| Formula | Space group | Functional | Result |
|---|---|---|---|
| Ag6 Cd1 Sb1 | Pmm2, No. 25 | phonons alone in PBEsol, at 300 K | mean free path of electrons at 300 K 13.9 nm |
| Ba1 Tl2 | Imma, No. 74 | r²SCAN | magnetic moment 0.00 μB per atom |
| Pd1 Sn3 Sr1 | I4mm, No. 107 | r2SCAN, from the optical spectrum | plasma energy of the free electrons 4.65 eV |
| Rb2TeI2Cl4 | P-1 | r2SCAN+rVV10 | energy above competing phases 38 meV/atom |
| Ni1 S4 Ti2 | Fd-3m, No. 227 | PBEsol, quasi-harmonic to first order | mean linear thermal expansion at 300 K by PBEsol 7.8 10⁻⁶/K; mean linear thermal expansion from 300 to 1000 K by PBEsol 9.0 10⁻⁶/K; mean Grüneisen parameter at 300 K by PBEsol 1.23; thermal pressure coefficient at 300 K by PBEsol 2.73 MPa/K |
| Heusler Cu2TiIn | Fm-3m | r²SCAN | spin polarisation of the current, negative for the minority spin 0.0 %; lowest plasma frequency of any direction 4.53 eV; highest plasma frequency of any direction 4.53 eV; resistivity times mean free path 12.4 10⁻¹⁶ Ω m²; resistivity times mean free path, along the best axis 12.4 10⁻¹⁶ Ω m²; resistivity times mean free path, along the worst axis 12.4 10⁻¹⁶ Ω m² |
| As1 Be4 Na4 P3 | P-6m2, No. 187 | r²SCAN | density 2.35 g/cm³; energy above competing phases 6 meV/atom; cohesive energy 3.28 eV/atom |
| I4 Li2 Zn1 | Pmn2$_1$, No. 31 | r2SCAN, of the electrons alone, at long wavelengths | birefringence 0.017; refractive index 1.876 |
| zinc blende HgO | - | r2SCAN with spin-orbit coupling | band gap by r2SCAN with spin-orbit coupling 0.18 eV; topological band gap by r2SCAN 0.18 eV |
| RbMg2InCl6 | Fm-3m | HSE06+D3 | magnetic moment 0.00 μB per atom |
| Tc3 Ti1 | P4/mmm, No. 123 | GGA-PBEsol | logarithmic mean energy of the phonons that couple 16.3 meV; London penetration depth without defects 40 nm; coherence length without defects 53 nm; spread of the superconducting gap over the Fermi surface 97 %; product of λ and the phonons' mean square energy 300 meV² |
| Ga3 Nb3 O13 Si2 | P-62m, No. 189 | HSE | calculated band gap 2.14 eV |